Calculated properties

## Pb₃GeO₆ [R-3, No. 148]
PBEsol results
remark: doubtful
static permittivity: 53.1

## Si₃Ge₂Sn [I-4m2, No. 119], -1.2% axial strain in the [001] direction
LDA results
volume: 22.7 Å³/atom

## FeB [Cmcm, No. 63]
CHGNet 0.3.0 (machine-learned potential) results
remark: without LO-TO splitting
top optical phonon: 596 cm-1

## InAuPt₂ [P4/mmm, No. 123]
SCAN+rVV10 results
density of states within about 0.2 eV of the Fermi level: 0.146 states/eV per atom

## In₂Ru₂LaB [P4/mmm, No. 123]
r²SCAN results
resistivity times mean free path, ρλ (along c): 27.53 10⁻¹⁶ Ω m²

## BiBaRb [P4/nmm, No. 129]
r²SCAN results
energy of formation: -0.88 eV/atom

## MgTiGa6 [P4/mmm]
PBEsol results
phonon-limited resistivity at 300 K: 21.2 μΩ cm

## Hg₂SSe [I4₁/amd, No. 141], under 2 GPa pressure
SevenNet-l3i5 (machine-learned potential) results
volume: 22.5 Å³/atom

## Zn₂Hg₃Te₅ [Imm2, No. 44]
PBEsol results
remark: without LO-TO splitting
top optical phonon: 178 cm-1

## MgZn4Se5 [R-3m]
SevenNet-0 (machine-learned potential) results
lowest optical phonon at the zone centre (negative if imaginary): -27.38 cm⁻¹

## CaMg2CdO4 [Cmmm]
r2SCAN+D3(BJ)-ATM results
lowest optical phonon at the zone centre (negative if imaginary): 91.90 cm⁻¹
mean electronic relative permittivity: 3.692
long-wavelength refractive index (mean over directions): 1.922

## Ga₄BAs₅ [R3m, No. 160], +1% axial strain along [11-20] at fixed cross-section
r²SCAN results
lowest optical phonon at the zone centre (negative if imaginary): 49.04 cm⁻¹